Compound  Symmetry  System  Theory  Remark  Result
hexagonal WZnN2  #186  at 300 K  r2SCAN  -  median group velocity of heat-carrying phonons along the direction of highest thermal conductivity 2.7 km/s; median heat-carrier lifetime in the most thermally conductive direction 11 ps
orthorhombic AlScSe3  #40  -  r2SCAN + SOC  -  Seebeck coefficient at zero doping and 900 K with 1/τ(E) ∝ DOS(E) 740 uV/K
tetragonal Pd2MgSc  #123  -  r2SCAN  -  phonon energy at 50% accumulation of the 77 K electrical resistivity 9.6 meV
orthorhombic PrAsS  #62  -  HSE06  -  intrinsic carrier concentration at 300 K 1.3e+18 per cm³; intrinsic carrier concentration at 600 K 6.7e+18 per cm³; intrinsic carrier concentration at 900 K 1.6e+19 per cm³
tetragonal GaInCu2S4  #82  at 600 K  r2SCAN  -  phonon thermal conductivity 3.4 W m-1 K-1; κ_L (isotopically pure) 3.4 W m-1 K-1; lattice thermal conductivity of a polycrystal with 100 nm grains 2.0 W m-1 K-1; phonon thermal diffusivity 1.7 mm²/s; constant-volume heat capacity 2.03 MJ/(m³ K); specific-heat-weighted anharmonic phonon linewidth in percent of frequency 6.1
monoclinic SnFeZnLaO6  #7  -  r2SCAN+U and HSE06  -  maximum longitudinal piezoelectric coefficient e_33* 1.04 C/m2; max. longitudinal piezo coefficient d 11.0 pC/N; largest shear piezoelectric strain coefficient 27.1 pC/N; hydrostatic charge coefficient d_h (absolute value) 8.1 pC/N; largest longitudinal piezoelectric voltage constant 61.9 mV m/N; largest squared thickness coupling factor 3.1 %
monoclinic Nb3MgO8  #8  -  PBEsol+U  -  single-crystal elastic constant C44 28.5 GPa; single-crystal elastic constant C55 37.6 GPa; single-crystal elastic constant C66 39.3 GPa; single-crystal elastic constant C15 0.8 GPa; single-crystal elastic constant C25 -1.1 GPa; single-crystal elastic constant C35 11.8 GPa
tetragonal Zn2TeSe  #115  -  r2SCAN+rVV10  -  average on-site force constant of Zn 94 N/m; average on-site force constant of Te 140 N/m; average on-site force constant of Se 127 N/m
EuZrS3  Pnma  -  PBEsol+U  without LO-TO splitting  maximum zone-center phonon frequency (no LO-TO splitting) 407 cm^-1
CuIrS2  R-3m  -  r2SCAN  has imaginary modes  lowest phonon frequency ω_min (imaginary shown as negative) -17 cm^-1; upper limit of the phonon spectrum 469 cm^-1
MgHgTe2  Pmn21  -  r2SCAN and r2SCAN+rVV10  -  ω_LO,max 274 cm^-1
ScGa3N4  Cm  -  r2SCAN  -  fixed-lattice el-ph contribution to dE_g/dT at 300 K -0.44 meV/K; fixed-lattice el-ph contribution to ΔE_g(ZPR) -227 meV; electron-phonon renormalization of the band gap at 300 K (fixed lattice) -308 meV
orthorhombic Nb8BaO14  #55  at 300 K  r2SCAN  -  phonon thermal conductivity 6.5 W m-1 K-1; κ_L (isotopically pure) 6.6 W m-1 K-1; lattice thermal conductivity of a polycrystal with 100 nm grains 3.8 W m-1 K-1; phonon thermal diffusivity 2.5 mm²/s; constant-volume heat capacity 2.59 MJ/(m³ K); specific-heat-weighted anharmonic phonon linewidth in percent of frequency 1.3
C14H24Ag2F4O4S4  P-1  holes  r2SCAN + SOC  -  peak τ-scaled power factor σS²/τ at 300 K 5.3 ×10¹⁰ W/(m K² s); peak τ-scaled power factor σS²/τ at 600 K 6.6 ×10¹⁰ W/(m K² s); peak τ-scaled power factor σS²/τ at 900 K 6.8 ×10¹⁰ W/(m K² s)
BiCrWO6  P42nm  -  r2SCAN+U  without LO-TO splitting  maximum zone-center phonon frequency (no LO-TO splitting) 820 cm^-1
orthorhombic SnAu2SrSe4  #23  -  r2SCAN+rVV10 and r2SCAN  -  dominant Raman mode frequency 181 cm^-1; area fraction of the most intense Raman line in per cent 57; Raman scattering efficiency of the most intense mode 17000 ×10⁻⁹ per cm per sr; Raman efficiency (total) 30000 ×10⁻⁹ per cm per sr; ⟨ε_∞⟩ 7.54